Simulation summary

Formula; System; Theory; Computed energy band gap [eV]
Mo1 Nb1 Se4; 2D sheet; LDA+SOC; 0.00